First-principles data

At the PET-OMat-S (machine-learned potential) level, Fe6AlSbN2 (Fm-3m) shows a volume of 10.9 Å³/atom.